Calculated properties

Q: What does PBE+D3(BJ) give for WSeS (tungsten sulfoselenide) [No. 164] (+1.2% uniaxial strain along [1-100])?
A: The mean transverse strain is -0.198 %.

Q: What does PBE give for Cd6S3Se2Te [No. 157] (-3% uniaxial strain along [1-100])?
A: The mean transverse strain is 0.997 %.

Q: What does r2SCAN give for PdAu3 [No. 139] (+1.5% uniaxial strain along [001])?
A: The mean transverse strain is -0.707 %.

Q: What does LDA give for In5Bi3 [No. 140] (-3% uniaxial strain along [110])?
A: The mean transverse strain is 1.375 %.

Q: What does PBEsol give for Sr4PtO6 [No. 167] (+1% uniaxial strain along [1-100])?
A: The mean transverse strain is -0.279 %.

Task: estimate the PBE result for GaAlO3 [No. 155] (+1.2% uniaxial strain along [0001]).
Answer: mean transverse strain -0.237 %

Task: estimate the PBEsol result for W3MoCrN5 [No. 156] (-1% uniaxial strain along [0001]).
Answer: mean transverse strain 0.302 %

Task: estimate the PBE result for 2H-zinc sulphide (-3% uniaxial strain along [1-100]).
Answer: mean transverse strain 0.858 %

Q: What does PBEsol give for high quartz (silica) (+1.5% uniaxial strain along [1-100])?
A: The mean transverse strain is -0.495 %.

Q: What does PBEsol give for AlBN2 [No. 160] (+1% uniaxial strain along [0001])?
A: The mean transverse strain is -0.158 %.

Task: estimate the PBE result for β-silicon nitride (+1% uniaxial strain along [0001]).
Answer: mean transverse strain -0.179 %

Q: What does r2SCAN give for Bi5Sb3 [No. 160] (+0.8% uniaxial strain along [11-20])?
A: The mean transverse strain is -0.315 %.

Q: What does PBE+D3(BJ) give for BiSbTe3 [No. 160] (+2.25% uniaxial strain along [1-100])?
A: The mean transverse strain is -0.743 %.

Task: estimate the PBE result for Bi2FeAlO6 [No. 146] (+1% uniaxial strain along [0001]).
Answer: mean transverse strain -0.108 %

Task: estimate the rVV10 result for TaSn4S10 [No. 164] (+1.6% uniaxial strain along [1-100]).
Answer: mean transverse strain -0.428 %

Q: What does PBEsol give for In2GaPAs2 [No. 156] (+2% uniaxial strain along [0001])?
A: The mean transverse strain is -0.435 %.

Q: What does LDA give for ordered Sc0.5In0.5N [No. 123] (-0.5% uniaxial strain along [001])?
A: The mean transverse strain is 0.138 %.

Task: estimate the PBEsol result for ordered Cd0.5Zn0.5O [No. 156] (-3% uniaxial strain along [0001]).
Answer: mean transverse strain 1.301 %

Q: What does PBEsol give for GaCrP [No. 189] (+0.8% uniaxial strain along [1-100])?
A: The mean transverse strain is -0.398 %.

Task: estimate the PBEsol result for NiCuIn3 [No. 156] (-1% uniaxial strain along [1-100]).
Answer: mean transverse strain 0.317 %

Task: estimate the r2SCAN result for Ba2HfPbO6 [No. 123] (+2.4% uniaxial strain along [001]).
Answer: mean transverse strain -0.497 %

Task: estimate the r2SCAN result for stannite Cu2CdSnSe4 [I-42m] (+3% uniaxial strain along [110]).
Answer: mean transverse strain -0.991 %

Q: What does PBEsol give for ScGaO3 [P63/mmc] (+2% uniaxial strain along [0001])?
A: The mean transverse strain is -0.590 %.

Q: What does PBEsol give for Sc2O2S (scandium oxysulfide) [No. 194] (+1% uniaxial strain along [1-100])?
A: The mean transverse strain is -0.309 %.